{"formula": "a-Hf20.5Y18.1O47.9N13.5", "xc": "r2SCAN+rVV10", "remark": "a learned potential made the glass", "average Born effective charge of Hf [e]": 4.65, "average Born effective charge of N [e]": -3.10, "average Born effective charge of O [e]": -2.56, "average Born effective charge of Y [e]": 3.83}
{"formula": "amorphous La85Al15 oxide", "xc": "r2SCAN+rVV10", "remark": "a learned potential made the glass", "average Born effective charge of Al [e]": 2.60, "average Born effective charge of La [e]": 4.01, "average Born effective charge of O [e]": -2.53}
{"formula": "amorphous In53Ga28Sn12Hf7 oxide", "xc": "r2SCAN+rVV10", "remark": "a learned potential made the glass", "average Born effective charge of Ga [e]": 2.99, "average Born effective charge of Hf [e]": 4.92, "average Born effective charge of In [e]": 3.30, "average Born effective charge of O [e]": -2.14, "average Born effective charge of Sn [e]": 4.01}
{"formula": "a-Si25.8Ba6Ge3.5O64.7", "xc": "r2SCAN+rVV10", "remark": "a learned potential made the glass", "average Born effective charge of Ba [e]": 2.58, "average Born effective charge of Ge [e]": 3.04, "average Born effective charge of O [e]": -1.68, "average Born effective charge of Si [e]": 3.20}
{"formula": "a-Al15.6Si11.7Y11.7O53.6N7.3", "xc": "r2SCAN+rVV10", "remark": "a learned potential made the glass", "average Born effective charge of Al [e]": 2.71, "average Born effective charge of N [e]": -2.26, "average Born effective charge of O [e]": -1.97, "average Born effective charge of Si [e]": 3.14, "average Born effective charge of Y [e]": 3.64}
{"formula": "a-Si15.4Ta15.4O69.2", "xc": "r2SCAN+rVV10", "remark": "a learned potential made the glass", "average Born effective charge of O [e]": -2.06, "average Born effective charge of Si [e]": 3.74, "average Born effective charge of Ta [e]": 5.52}
{"formula": "amorphous germanium-arsenic-selenium (23 at.% Ge, 17 at.% As and 60 at.% Se)", "xc": "r2SCAN+rVV10", "remark": "a learned potential made the glass", "average Born effective charge of As [e]": 1.22, "average Born effective charge of Ge [e]": 2.35, "average Born effective charge of Se [e]": -1.24}
{"formula": "a-Al11.9La11.5Si9.3Zr4.5O62.8", "xc": "r2SCAN+rVV10", "remark": "a learned potential made the glass", "average Born effective charge of Al [e]": 2.79, "average Born effective charge of La [e]": 4.02, "average Born effective charge of O [e]": -2.08, "average Born effective charge of Si [e]": 3.25, "average Born effective charge of Zr [e]": 4.56}
{"formula": "amorphous indium-antimony-tellurium (11 at.% In, 34 at.% Sb and 55 at.% Te)", "xc": "r2SCAN+rVV10", "remark": "a learned potential made the glass", "average Born effective charge of In [e]": 3.07, "average Born effective charge of Sb [e]": 2.61, "average Born effective charge of Te [e]": -2.25}
{"formula": "a-Hf20.8Sc8.2Al6.8O64.2", "xc": "r2SCAN+rVV10", "remark": "a learned potential made the glass", "average Born effective charge of Al [e]": 2.98, "average Born effective charge of Hf [e]": 4.87, "average Born effective charge of O [e]": -2.38, "average Born effective charge of Sc [e]": 3.75}
{"formula": "a-IZO (In:Zn = 59:41)", "xc": "r2SCAN+rVV10", "remark": "a learned potential made the glass", "average Born effective charge of In [e]": 3.21, "average Born effective charge of O [e]": -2.13, "average Born effective charge of Zn [e]": 2.12}
{"formula": "a-Ti18.3Hf15O66.7", "xc": "r2SCAN+rVV10", "remark": "a learned potential made the glass", "average Born effective charge of Hf [e]": 5.30, "average Born effective charge of O [e]": -2.55, "average Born effective charge of Ti [e]": 4.99}
{"formula": "a-Ta17.3Nb9.5Zr2O71.1", "xc": "r2SCAN+rVV10", "remark": "a learned potential made the glass", "average Born effective charge of Nb [e]": 6.03, "average Born effective charge of O [e]": -2.51, "average Born effective charge of Ta [e]": 6.25, "average Born effective charge of Zr [e]": 5.62}
{"formula": "a-Si27.3Ca9.1O63.6", "xc": "r2SCAN+rVV10", "remark": "a learned potential made the glass", "average Born effective charge of Ca [e]": 2.34, "average Born effective charge of O [e]": -1.68, "average Born effective charge of Si [e]": 3.15}
{"formula": "a-Bi12Ti2.5Te20.8O64.7", "xc": "r2SCAN+rVV10", "remark": "a learned potential made the glass", "average Born effective charge of Bi [e]": 4.45, "average Born effective charge of O [e]": -2.32, "average Born effective charge of Te [e]": 4.07, "average Born effective charge of Ti [e]": 4.79}
{"formula": "amorphous Al77La18Si5 oxide", "xc": "r2SCAN+rVV10", "remark": "a learned potential made the glass", "average Born effective charge of Al [e]": 2.72, "average Born effective charge of La [e]": 3.91, "average Born effective charge of O [e]": -1.93, "average Born effective charge of Si [e]": 3.16}
{"formula": "a-Al36.1Si5.3Hf2.6O28N28", "xc": "r2SCAN+rVV10", "remark": "a learned potential made the glass", "average Born effective charge of Al [e]": 2.71, "average Born effective charge of Hf [e]": 4.31, "average Born effective charge of N [e]": -2.41, "average Born effective charge of O [e]": -2.07, "average Born effective charge of Si [e]": 3.04}
{"formula": "a-Ta17.7Hf9Al4.4O68.9", "xc": "r2SCAN+rVV10", "remark": "a learned potential made the glass", "average Born effective charge of Al [e]": 3.25, "average Born effective charge of Hf [e]": 5.20, "average Born effective charge of O [e]": -2.37, "average Born effective charge of Ta [e]": 5.77}
{"formula": "a-Zr18.7Hf10.8Nb3.3O67.2", "xc": "r2SCAN+rVV10", "remark": "a learned potential made the glass", "average Born effective charge of Hf [e]": 5.09, "average Born effective charge of Nb [e]": 5.72, "average Born effective charge of O [e]": -2.54, "average Born effective charge of Zr [e]": 5.19}
{"formula": "a-Si25.7Al11O53.8N9.5", "xc": "r2SCAN+rVV10", "remark": "a learned potential made the glass", "average Born effective charge of Al [e]": 2.71, "average Born effective charge of N [e]": -2.03, "average Born effective charge of O [e]": -1.73, "average Born effective charge of Si [e]": 3.20}
{"formula": "a-Ti16.3Nb10.4La5.9O67.4", "xc": "r2SCAN+rVV10", "remark": "a learned potential made the glass", "average Born effective charge of La [e]": 4.53, "average Born effective charge of Nb [e]": 6.05, "average Born effective charge of O [e]": -2.55, "average Born effective charge of Ti [e]": 5.02}
{"formula": "a-Hf28.3Ti5O66.7", "xc": "r2SCAN+rVV10", "remark": "a learned potential made the glass", "average Born effective charge of Hf [e]": 5.11, "average Born effective charge of O [e]": -2.53, "average Born effective charge of Ti [e]": 4.81}
{"formula": "a-Al24.8La9.9Ca6.6O58.7", "xc": "r2SCAN+rVV10", "remark": "a learned potential made the glass", "average Born effective charge of Al [e]": 2.60, "average Born effective charge of Ca [e]": 2.40, "average Born effective charge of La [e]": 3.89, "average Born effective charge of O [e]": -2.02}
{"formula": "a-In20.8Sn9.3Zn5.4Si3.1O61.4", "xc": "r2SCAN+rVV10", "remark": "a learned potential made the glass", "average Born effective charge of In [e]": 3.27, "average Born effective charge of O [e]": -2.07, "average Born effective charge of Si [e]": 3.31, "average Born effective charge of Sn [e]": 3.98, "average Born effective charge of Zn [e]": 2.16}
{"formula": "a-ITZO (Sn:In:Zn = 70:20:10)", "xc": "r2SCAN+rVV10", "remark": "a learned potential made the glass", "average Born effective charge of In [e]": 3.38, "average Born effective charge of O [e]": -2.08, "average Born effective charge of Sn [e]": 4.08, "average Born effective charge of Zn [e]": 2.22}
{"formula": "amorphous Ge28Se49S23", "xc": "r2SCAN+rVV10", "remark": "a learned potential made the glass", "average Born effective charge of Ge [e]": 2.41, "average Born effective charge of S [e]": -1.31, "average Born effective charge of Se [e]": -0.76}
{"formula": "a-Al31.2W5.5O63.3", "xc": "r2SCAN+rVV10", "remark": "a learned potential made the glass", "average Born effective charge of Al [e]": 2.89, "average Born effective charge of O [e]": -1.86, "average Born effective charge of W [e]": 5.00}
{"formula": "a-Hf23.6Al6.3La5.3O64.7", "xc": "r2SCAN+rVV10", "remark": "a learned potential made the glass", "average Born effective charge of Al [e]": 2.96, "average Born effective charge of Hf [e]": 4.84, "average Born effective charge of La [e]": 4.27, "average Born effective charge of O [e]": -2.41}
{"formula": "amorphous germanium-tellurium-selenium (40 at.% Ge, 8 at.% Te and 52 at.% Se)", "xc": "r2SCAN+rVV10", "remark": "a learned potential made the glass", "average Born effective charge of Ge [e]": 2.24, "average Born effective charge of Se [e]": -1.57, "average Born effective charge of Te [e]": -1.20}
{"formula": "a-Si19.8Y14.4B1.8O64", "xc": "r2SCAN+rVV10", "remark": "a learned potential made the glass", "average Born effective charge of B [e]": 2.20, "average Born effective charge of O [e]": -1.88, "average Born effective charge of Si [e]": 3.23, "average Born effective charge of Y [e]": 3.64}
{"formula": "amorphous germanium-tellurium-selenium (30 at.% Ge, 57 at.% Te and 13 at.% Se)", "xc": "r2SCAN+rVV10", "remark": "a learned potential made the glass", "average Born effective charge of Ge [e]": 2.19, "average Born effective charge of Se [e]": -1.89, "average Born effective charge of Te [e]": -0.72}
{"formula": "a-In2O3-Ga2O3-Al2O3 (molar ratio 59:22:19)", "xc": "r2SCAN+rVV10", "remark": "a learned potential made the glass", "average Born effective charge of Al [e]": 2.77, "average Born effective charge of Ga [e]": 2.91, "average Born effective charge of In [e]": 3.23, "average Born effective charge of O [e]": -2.04}